{"compound": "Co3CuNi2", "space_group": "P3m1", "method": "DFT-PBEsol", "ΔHf [eV/atom]": 0.04}
{"compound": "LuPo", "space_group": "Fm-3m", "method": "r2SCAN+SOC", "ΔHf [eV/atom]": -0.70}
{"compound": "Ag2ScInS4", "space_group": "P2221", "method": "optPBE-vdW", "remark": "doubtful: it includes the strain energy of another functional's geometry", "ΔHf [eV/atom]": -0.88}
{"compound": "Ca2PbBiO6", "space_group": "R3", "method": "MS2", "remark": "doubtful: it includes the strain energy of another functional's geometry", "ΔHf [eV/atom]": -1.96}
{"compound": "BiScOS2", "space_group": "P4/nmm", "method": "DFT (LDA)", "remark": "doubtful: it includes the strain energy of another functional's geometry", "ΔHf [eV/atom]": -1.60}
{"compound": "V6Al2C", "space_group": "Immm", "method": "DFT-PBEsol", "ΔHf [eV/atom]": -0.27}
{"compound": "Al3NiRu", "space_group": "P3m1", "method": "DFT-PBEsol", "ΔHf [eV/atom]": -0.51}
{"compound": "Ba2Zn2PBiO", "space_group": "Cm", "method": "DFT-HSE06", "ΔHf [eV/atom]": -1.17}
{"compound": "Ag3AuIn5Sn3", "space_group": "Cm", "method": "DFT-r2SCAN", "ΔHf [eV/atom]": -0.06}
{"compound": "CeAu2Ga2", "space_group": "I4/mmm", "method": "OFR2", "ΔHf [eV/atom]": -0.61}
{"compound": "FeNi5", "space_group": "P-62m", "method": "DFT-r2SCAN", "ΔHf [eV/atom]": -0.05}
{"compound": "In3GaAs2Sb2", "space_group": "P3m1", "method": "DFT-PBEsol", "ΔHf [eV/atom]": -0.09}
{"compound": "V4Fe2NiPtSn4", "space_group": "I-4", "method": "DFT-HSE06", "ΔHf [eV/atom]": 0.03}
{"compound": "AuAgF6", "space_group": "P312", "method": "AM05", "remark": "doubtful: it includes the strain energy of another functional's geometry", "ΔHf [eV/atom]": -1.00}
{"compound": "Ta6FeBi2", "space_group": "P-62m", "method": "DFT-r2SCAN", "ΔHf [eV/atom]": 0.31}
{"compound": "NiIrGe2", "space_group": "P21/m", "method": "DFT-PBEsol", "ΔHf [eV/atom]": -0.23}